PtSi64 (space group P-43m, no. 215); r²SCAN; E_g (r2SCAN, no SOC): 0.32 eV